Computed values

formula  symmetry  functional  result
Mn₄AlSnC₂  P-6m2  r²SCAN  number of electrons in occupied 5p states per Sn atom 2.9; DOS-weighted average of E − E_F over occupied Sn 5p states -4.68 eV; number of electrons in occupied 2p states per C atom 3.4; DOS-weighted average of E − E_F over occupied C 2p states -5.42 eV
HfCo₈Zn₃  P3m1  r²SCAN  number of electrons in occupied 5d states per Hf atom 3.5; DOS-weighted average of E − E_F over occupied Hf 5d states -2.88 eV; number of electrons in occupied 3d states per Co atom 7.8; DOS-weighted average of E − E_F over occupied Co 3d states -2.80 eV; number of electrons in occupied 3d states per Zn atom 10; DOS-weighted average of E − E_F over occupied Zn 3d states -7.43 eV
YPt₆Ga  P4/mmm  r²SCAN  number of electrons in occupied 4d states per Y atom 2.2; DOS-weighted average of E − E_F over occupied Y 4d states -3.38 eV; number of electrons in occupied 5d states per Pt atom 9.0; DOS-weighted average of E − E_F over occupied Pt 5d states -3.25 eV; number of electrons in occupied 4s states per Ga atom 1.3; DOS-weighted average of E − E_F over occupied Ga 4s states -6.87 eV
La₃Ni₂Sn₃  Cmcm  r²SCAN  number of electrons in occupied 5d states per La atom 2.2; DOS-weighted average of E − E_F over occupied La 5d states -1.98 eV; number of electrons in occupied 4f states per La atom 0.2; DOS-weighted average of E − E_F over occupied La 4f states -1.30 eV; number of electrons in occupied 3d states per Ni atom 8.9; DOS-weighted average of E − E_F over occupied Ni 3d states -1.50 eV
NaSb(SO4)2  C2/m  r²SCAN  number of electrons in occupied 2p states per O atom 4.9; barycentre of the filled part of the O 2p band referenced to the valence band edge E_v -3.74 eV
La₃Ag₂Sn₄  C2/m  r²SCAN  number of electrons in occupied 5d states per La atom 2.1; DOS-weighted average of E − E_F over occupied La 5d states -2.04 eV; number of electrons in occupied 4f states per La atom 0.1; DOS-weighted average of E − E_F over occupied La 4f states -1.53 eV; number of electrons in occupied 4d states per Ag atom 9.8; DOS-weighted average of E − E_F over occupied Ag 4d states -5.28 eV
MgMnPt₂  P4/mmm  r²SCAN  number of electrons in occupied 3d states per Mn atom 5.5; DOS-weighted average of E − E_F over occupied Mn 3d states -3.01 eV; number of electrons in occupied 5d states per Pt atom 9.3; DOS-weighted average of E − E_F over occupied Pt 5d states -3.41 eV
Fe₂NiCu  Pmmm  r²SCAN  number of electrons in occupied 3d states per Fe atom 6.7; DOS-weighted average of E − E_F over occupied Fe 3d states -2.93 eV; number of electrons in occupied 3d states per Ni atom 8.8; DOS-weighted average of E − E_F over occupied Ni 3d states -2.39 eV; number of electrons in occupied 3d states per Cu atom 9.7; DOS-weighted average of E − E_F over occupied Cu 3d states -3.44 eV
Mg₄Ag₅Sn  P4/mmm  r²SCAN  number of electrons in occupied 4d states per Ag atom 9.9; DOS-weighted average of E − E_F over occupied Ag 4d states -5.39 eV; number of electrons in occupied 5s states per Sn atom 1.7; DOS-weighted average of E − E_F over occupied Sn 5s states -7.03 eV; number of electrons in occupied 5p states per Sn atom 3.1; DOS-weighted average of E − E_F over occupied Sn 5p states -3.41 eV
MgCoRuSn  F-43m  r²SCAN  number of electrons in occupied 5p states per Sn atom 3.1; DOS-weighted average of E − E_F over occupied Sn 5p states -3.88 eV
Zr₃SbN  Cmcm  r²SCAN  number of electrons in occupied 2p states per N atom 4.1; DOS-weighted average of E − E_F over occupied N 2p states -4.99 eV
Sc2Co3Si  P63/mmc  r²SCAN  number of electrons in occupied 3d states per Sc atom 2.0; DOS-weighted average of E − E_F over occupied Sc 3d states -2.28 eV; number of electrons in occupied 3d states per Co atom 7.8; DOS-weighted average of E − E_F over occupied Co 3d states -2.56 eV; number of electrons in occupied 3p states per Si atom 3.4; DOS-weighted average of E − E_F over occupied Si 3p states -3.72 eV